Simulation summary

1. LiNiIrF6 (P42nm): r2SCAN+U bulk modulus 93 GPa
2. Rh₃Y₂Ge(01-12) surface (R-3m): r2SCAN surface energy 1.56 J/m2
3. In₄Pt₄Dy (P6₃/mmc): r2SCAN shear modulus 47 GPa, Young's modulus 126 GPa
4. GdMg2Ir (Cmcm), (001) surface: r2SCAN work function 3.25 eV
5. NiSr₂TeO₆ (P-1): r2SCAN formation energy -2.14 eV/atom
6. BaP₈ (P-1): r2SCAN+rVV10 shear modulus 30 GPa, Young's modulus 74 GPa
7. GaAuBa (P6₃/mmc): LDA net magnetic moment 0.00 μB/atom
8. Ti8O (P-3m1), (0001) surface, slab: large: r2SCAN adsorption energy of F by r2SCAN -2.64 eV